{"formula": "CaCo2Si2", "sg": "I4/mmm", "case": "r2SCAN structure", "xc": "r2SCAN + Boltzmann transport with a constant mean free path", "remark": "this method missed its lab check; the bands' parts of the mean Hall coefficient nearly cancel, so unequal scattering could change even its sign", "normal Hall coefficient at 295 K (low field along a, negative for n-type conduction) [×10⁻¹⁰ m³/C]": 1.87, "ordinary Hall coefficient R0 in the low-field limit (T = 295 K, H ∥ c, negative for electrons) [×10⁻¹⁰ m³/C]": -2.92, "direction-averaged initial slope dρ_H/dB of the ordinary Hall resistivity at 295 K (negative if electron-like) [×10⁻¹⁰ m³/C]": 0.273}
{"formula": "loss of one Cl atom from adsorbed SiCl2 to the Ru(0001) surface, leaving SiCl* and Cl*, at a silicon precoverage of 15.7 atoms per nm²", "case": "1.02 nm² surface supercell", "xc": "r2SCAN+rVV10//rev-vdW-DF2", "remark": "the same calculation in rev-vdW-DF2 missed its lab check on clean surfaces' barriers; the layer is metastable", "activation barrier relative to the adsorbed reactant [eV]": 0.17, "Ea,rev (from separately adsorbed products) [eV]": 0.67, "ETS relative to the gas-phase reactant [eV]": -2.54, "transition-state energy relative to that on the clean surface, both referenced to the gas phase [eV]": 1.29}
{"formula": "self-diffusion along the Σ9 (114) symmetric [1-10] tilt boundary of an fcc Rh bicrystal", "xc": "r²SCAN", "remark": "this method missed its lab check", "Em of the Rh vacancy along [1-10] [eV]": 0.89, "Em of the Rh vacancy along [22-1] [eV]": 1.35, "Rh self-interstitial Em ∥ [1-10] [eV]": 0.05, "Rh self-interstitial Em ∥ [22-1] [eV]": 0.32}
{"formula": "CaCu5", "sg": "P6/mmm", "xc": "r²SCAN", "remark": "not checked against measurements", "combined area of the spin-up and spin-down Fermi surfaces [Å⁻²]": 31.6, "average carrier speed at the Fermi level [×10⁵ m/s]": 8.48, "Fermi-level DOS per atom [states/(eV atom)]": 0.366}
{"formula": "SiFN(CH3)2 on Si-terminated tetragonal MoSi2(112)", "xc": "r2SCAN+rVV10//rev-vdW-DF2", "remark": "the same calculation in rev-vdW-DF2 missed its lab check; the surface itself rearranges", "ΔE_form against gas-phase CH4, NH3, SiH4, HF and H2 [eV]": -0.74}
{"formula": "gaseous RuO4", "case": "name: ruthenium tetroxide", "xc": "PBE0-D3(BJ)//ωB97X-D3(BJ)", "remark": "not checked against measurements; the double hybrid and the other functionals disagree", "adiabatic IE [eV]": 12.06, "E(neutral) − E(anion) at the anion's equilibrium geometry [eV]": 3.27}
{"formula": "Si(100)-(2×1):H with one H per dimer atom", "case": "acetylacetone (enol) adsorbed, 1.18 nm² surface unit cell", "xc": "r2SCAN+rVV10", "difference in cell dipole moment, after minus before adsorption (positive if its positive end points outward) [e Å]": 0.57, "ZPVE contribution to the adsorption energy [eV]": 0.03, "entropy change on adsorption (harmonic approximation, 250 °C, 1 bar) [J/(mol K)]": -168}
{"formula": "isolated neutral Ru–Xe atom pair", "case": "different orbitals for different spins, lowest state found", "xc": "scalar-relativistic PBE0", "remark": "unlike r2SCAN's", "net number of unpaired electrons at 0.5 Å": 2}
{"formula": "α-cristobalite SiO2(101) with 4.9 F per nm²", "case": "ligand transfer F* + SOCl2 → Cl* + SOFCl, which hands Cl to a top Si atom (originally bonded to 3 O and 1 F), 1.63 nm² cell", "xc": "transition-state theory on ωB97M-V//r2SCAN+rVV10 with a CCSD(T) cluster correction", "remark": "r2SCAN+rVV10 missed its lab check on barriers", "log10 of the gas-surface reaction rate per open site in s⁻¹ at 1 Torr and 150 °C, gas phase as the initial state": -26.4, "log10 of the gas-surface reaction rate per open site in s⁻¹ at 1 Torr and 250 °C, gas phase as the initial state": -21.2, "log10 of the gas-surface reaction rate per open site in s⁻¹ at 1 Torr and 350 °C, gas phase as the initial state": -17.6, "log10 of the first-order rate constant in s⁻¹ for reaction of the adsorbed reactant at 150 °C": -18.6, "log10 of the first-order rate constant in s⁻¹ for reaction of the adsorbed reactant at 250 °C": -12.8, "log10 of the first-order rate constant in s⁻¹ for reaction of the adsorbed reactant at 350 °C": -8.8}
{"formula": "Pt", "case": "Pt vacancy diffusion, path: a nearest-neighbour hop", "xc": "GGA-PBEsol", "Em [eV]": 1.38}
{"formula": "reaction Mo(C6H6)2* + O* → Mo(C6H6)* + cyclo[CH(O)CHCHCHCHCH]* on Mo(110) precovered with 9.1 O per nm²", "case": "1.75 nm² surface supercell", "xc": "harmonic transition-state theory on rev-vdW-DF2", "remark": "this method missed its lab check on clean surfaces' barriers; the barrier may be far too high, as the path may not begin at the reactant's lowest pose; a lower path, on which other bonds change too, may exist; DFT didn't follow the whole path; may be too fast, as any rise to the separated fragments isn't counted", "common logarithm of the rate constant of the forward reaction in s⁻¹ per site, at 200 °C and unit coverages": -3.6, "common logarithm of the rate constant of the forward reaction in s⁻¹ per site, at 300 °C and unit coverages": -0.8, "common logarithm of the rate constant of the forward reaction in s⁻¹ per site, at 400 °C and unit coverages": 1.2}
{"formula": "amorphous Al2O3 with 7.2 OH per 100 Å² of surface", "case": "reaction O-H* + SiMe(NMe2)3 → O-SiMe(NMe2)2* + HNMe2 (SiMe(NMe2)3 = tris(dimethylamino)(methyl)silane), 1.11 nm² surface unit cell", "xc": "optB88-vdW//r2SCAN+rVV10", "remark": "not checked against measurements; one patch of a glass that a learned potential made; the gaseous product is hardly bound there; the slab has a lower form", "adsorbed-product state energy with respect to the isolated reactants [eV]": -0.59}
{"formula": "gaseous AlMe2(NSi2H6)", "case": "name: (disilylamido)dimethylaluminium", "xc": "binary-encounter-Bethe (BEB) theory on Hartree-Fock orbitals with an ωB97M-V threshold", "remark": "not checked against measurements", "total electron-impact ionization cross section at 10 eV [Å²]": 0.0597, "total electron-impact ionization cross section at 12 eV [Å²]": 0.485, "total electron-impact ionization cross section at 15 eV [Å²]": 2.31, "total electron-impact ionization cross section at 20 eV [Å²]": 6.98, "total electron-impact ionization cross section at 30 eV [Å²]": 13.4, "total electron-impact ionization cross section at 50 eV [Å²]": 18.0}
{"formula": "Pca2₁ ZrO2 with 6.25% La on cation sites and 3.12% H on anion sites", "case": "σ = 0, Zr30La2O62H2 SQS (one configuration), monodomain, direction 1 = longest axis, direction 3 = +P defined from the fluorite structure", "xc": "GGA-PBEsol", "remark": "not checked against measurements", "C11 [GPa]": 334, "C22 [GPa]": 351, "C33 [GPa]": 342, "C23 [GPa]": 122, "C13 [GPa]": 106, "C12 [GPa]": 136}
{"formula": "HfNi4As2", "sg": "P42/mnm, No. 136", "case": "r2SCAN-optimized geometry", "xc": "r2SCAN with spin–orbit coupling", "G/A (ballistic) across (001) [×10¹⁵ S/m²]": 0.720, "G/A (ballistic) across (100) [×10¹⁵ S/m²]": 0.525, "G/A (ballistic) across (110) [×10¹⁵ S/m²]": 0.530, "G/A (ballistic) across (101) [×10¹⁵ S/m²]": 0.684, "G/A (ballistic) across (111) [×10¹⁵ S/m²]": 0.656}
{"formula": "one Mo atom on a free-standing pristine TaS2 monolayer with the trigonal prismatic 1H structure", "xc": "rev-vdW-DF2", "remark": "not checked against measurements; a trap on the path costs more to leave", "out-of-plane migration barrier through the layer from the landing site [eV]": 2.25}